Computed values

formula & symmetry & case & theory & remark & result \\
\hline
tetragonal CoPt6Sn & P4/mmm, No. 123 & (001) plane strained biaxially by +2% & DFT (PBEsol) & doubtful & spin-orbit-induced magnetic anisotropy energy (positive for an easy axis) -0.044 meV/atom; K_MCA (> 0 for an easy axis) -0.456 MJ/m³ \\
tetragonal CrPt4Ni3 & I4/mmm, No. 139 & uniaxially strained by -3.6% along [001] & DFT (LDA) & doubtful & spin-orbit-induced magnetic anisotropy energy (positive for an easy axis) -0.098 meV/atom; K_MCA (> 0 for an easy axis) -1.254 MJ/m³; atomic orbital magnetic moment (most magnetic element) 0.052 μB; strain energy E_s 9.796 meV/atom; uniaxial stress (tension positive) -6.814 GPa \\
cubic CrIr7 & Fm-3m, No. 225 & (111) plane strained biaxially by +1.5% & DFT (LDA) & doubtful & spin-orbit-induced magnetic anisotropy energy (positive for an easy axis) -0.011 meV/atom; K_MCA (> 0 for an easy axis) -0.128 MJ/m³; atomic orbital magnetic moment (most magnetic element) 0.053 μB; strain energy E_s 15.90 meV/atom; mean in-plane stress σ_∥ (positive = tensile) 11.83 GPa \\
CdI2-type VTe2 & - & +3% equibiaxial strain in (0001), other strain components zero & DFT (LDA) & doubtful & spin-orbit-induced magnetic anisotropy energy (positive for an easy axis) -0.088 meV/atom; K_MCA (> 0 for an easy axis) -0.588 MJ/m³; atomic orbital magnetic moment (most magnetic element) 0.002 μB; strain energy E_s 17.06 meV/atom; mean in-plane stress σ_∥ (positive = tensile) 3.977 GPa \\
CoPt6In & P4/mmm & +1% biaxial strain in the (001) plane & DFT (PBEsol) & not the ground state; doubtful & spin-orbit-induced magnetic anisotropy energy (positive for an easy axis) -0.006 meV/atom; K_MCA (> 0 for an easy axis) -0.067 MJ/m³ \\
tetragonal MnPtCu2 & P4/mmm, No. 123 & at 7.5 GPa & DFT (PBEsol) & doubtful & spin-orbit-induced magnetic anisotropy energy (positive for an easy axis) -0.322 meV/atom; K_MCA (> 0 for an easy axis) -4.142 MJ/m³ \\
orthorhombic MnRhNiGa & Pmmm, No. 47 & - & DFT (LDA) & - & spin-orbit-induced magnetic anisotropy energy (positive for an easy axis) -0.113 meV/atom; K_MCA (> 0 for an easy axis) -1.474 MJ/m³; atomic orbital magnetic moment (most magnetic element) 0.020 μB; Poisson's ratio (Voigt–Reuss–Hill average) 0.330; longitudinal acoustic velocity (polycrystalline average) 5.757 km/s; speed of sound (shear waves, polycrystal) 2.900 km/s \\
tetragonal Ir3Co & I4/mmm, No. 139 & +2% [001] uniaxial strain, lateral dimensions fixed & DFT (PBEsol) & doubtful & spin-orbit-induced magnetic anisotropy energy (positive for an easy axis) -0.586 meV/atom; K_MCA (> 0 for an easy axis) -6.972 MJ/m³ \\
FePd2Ga & P4/mmm & - & DFT (PBEsol) & doubtful & spin-orbit-induced magnetic anisotropy energy (positive for an easy axis) 0.158 meV/atom; K_MCA (> 0 for an easy axis) 1.835 MJ/m³ \\
Ta2VFe3 & R-3m & +4.5% biaxial strain in the (0001) plane, other dimensions held & DFT (PBEsol) & doubtful & spin-orbit-induced magnetic anisotropy energy (positive for an easy axis) 0.312 meV/atom; K_MCA (> 0 for an easy axis) 3.558 MJ/m³ \\
hexagonal Fe4PtNi & P6/mmm, No. 191 & +2% equibiaxial strain in (0001), other strain components zero & DFT (PBEsol) & doubtful & spin-orbit-induced magnetic anisotropy energy (positive for an easy axis) -0.134 meV/atom; K_MCA (> 0 for an easy axis) -1.812 MJ/m³ \\
CoPt2Pd & P4/mmm & - & DFT (PBEsol) & doubtful & spin-orbit-induced magnetic anisotropy energy (positive for an easy axis) 1.078 meV/atom; K_MCA (> 0 for an easy axis) 12.47 MJ/m³ \\
IrMn & P4/mmm & +0.5% biaxial strain in the (001) plane & DFT (PBEsol) & doubtful & spin-orbit-induced magnetic anisotropy energy (positive for an easy axis) 0.339 meV/atom; K_MCA (> 0 for an easy axis) 4.261 MJ/m³ \\
tetragonal ScMnPb & P4/nmm, No. 129 & - & DFT (PBEsol) & doubtful & spin-orbit-induced magnetic anisotropy energy (positive for an easy axis) 0.970 meV/atom; K_MCA (> 0 for an easy axis) 7.887 MJ/m³ \\
tetragonal TaTiCo4Al2 & P4/mmm, No. 123 & - & DFT (PBEsol) & doubtful & spin-orbit-induced magnetic anisotropy energy (positive for an easy axis) 0.013 meV/atom; K_MCA (> 0 for an easy axis) 0.175 MJ/m³ \\
tetragonal NiPt3 & P4/mmm, No. 123 & - & DFT (PBEsol) & not the ground state; doubtful & spin-orbit-induced magnetic anisotropy energy (positive for an easy axis) 0.077 meV/atom; K_MCA (> 0 for an easy axis) 0.885 MJ/m³ \\
CoAg2Cu2 & I4/mmm & +2% biaxial strain in the (001) plane & DFT (LDA) & doubtful & spin-orbit-induced magnetic anisotropy energy (positive for an easy axis) 0.040 meV/atom; K_MCA (> 0 for an easy axis) 0.505 MJ/m³ \\
tetragonal RhNi4 & I4/mmm, No. 139 & (001) plane strained biaxially by -1% & DFT (PBEsol) & doubtful: the k-mesh, or the interpolation on it, may be too coarse & spin-orbit-induced magnetic anisotropy energy (positive for an easy axis) 0.003 meV/atom; K_MCA (> 0 for an easy axis) 0.045 MJ/m³ \\
tetragonal RaCr2Bi2 & I4/mmm, No. 139 & - & DFT (PBEsol) & not the ground state; doubtful & spin-orbit-induced magnetic anisotropy energy (positive for an easy axis) -0.810 meV/atom; K_MCA (> 0 for an easy axis) -4.422 MJ/m³ \\
orthorhombic Fe3Pt4In & Pmmm, No. 47 & - & DFT (LDA) & doubtful & spin-orbit-induced magnetic anisotropy energy (positive for an easy axis) -0.468 meV/atom \\
hexagonal FeCo4Ni & P6/mmm, No. 191 & - & DFT (PBEsol) & doubtful & spin-orbit-induced magnetic anisotropy energy (positive for an easy axis) -0.115 meV/atom; K_MCA (> 0 for an easy axis) -1.722 MJ/m³ \\
NbCoSe2 & P-4m2 & +3.6% biaxial strain in the (001) plane, other dimensions held & rVV10 & doubtful & spin-orbit-induced magnetic anisotropy energy (positive for an easy axis) -0.042 meV/atom \\
MnS2 & P63mc & -3.6% biaxial strain in the (0001) plane & DFT (LDA) & doubtful & spin-orbit-induced magnetic anisotropy energy (positive for an easy axis) -0.104 meV/atom; K_MCA (> 0 for an easy axis) -1.117 MJ/m³; atomic orbital magnetic moment (most magnetic element) 0.000 μB; strain energy E_s 12.94 meV/atom; mean in-plane stress σ_∥ (positive = tensile) -4.002 GPa \\
tetragonal CoPt4 & I4/mmm, No. 139 & (001) plane strained biaxially by -1.6% & DFT (PBEsol) & doubtful & spin-orbit-induced magnetic anisotropy energy (positive for an easy axis) 0.438 meV/atom; K_MCA (> 0 for an easy axis) 5.015 MJ/m³; strain energy E_s 8.746 meV/atom \\